Simulation summary

Calculations on the W_Zr defect in baddeleyite (ZrO₂) (charge -1, spin 3/2, about C1 symmetry, nucleus: O with 2 Zr at 2.00 to 2.15 Å and 1 W at 2.03 Å, 2.03 Å from the atom with the most spin) with r²SCAN on HSE06 geometries yield a quadrupole coupling eQVzz/h of ¹⁷O of -1.26 MHz and a net spin on the atom (in its Voronoi cell) of 0.102 electrons.
Calculations on Y_Hf-Hᵢ in m-HfO₂ (charge +1, spin 1/2, about C1 symmetry, nucleus: O with 2 Hf at 2.14 to 2.17 Å and 1 Y at 2.39 Å, with the most spin) with r²SCAN on HSE06 geometries yield a quadrupole coupling eQVzz/h of ¹⁷O of -11.6 MHz and a net spin on the atom (in its Voronoi cell) of 0.657 electrons.
Calculations on the Co_Al defect in corundum (Al₂O₃) (charge +1, spin 1/2, about C3 symmetry, nucleus: O with 4 Al at 1.83 to 1.98 Å, 3.79 Å from the atom with the most spin, mean of 3 alike) with r²SCAN on HSE06 geometries yield a quadrupole coupling eQVzz/h of ¹⁷O of 2.21 MHz and a net spin on the atom (in its Voronoi cell) of 0.002 electrons.
Calculations on W_Hf-Hᵢ in ordered Hf₀.₅Zr₀.₅O₂ (Pc, #7) (polar orthorhombic phase, Hf and Zr in alternate (001) planes, charge +1, spin 1, about C1 symmetry, nucleus: O with 1 W at 2.07 Å, 2 Zr at 2.15 to 2.28 Å and 1 Hf at 2.23 Å, 2.07 Å from the atom with the most spin) with r²SCAN on HSE06 geometries (remark: the sign means little, as η is near 1) yield a quadrupole coupling eQVzz/h of ¹⁷O of 1.58 MHz.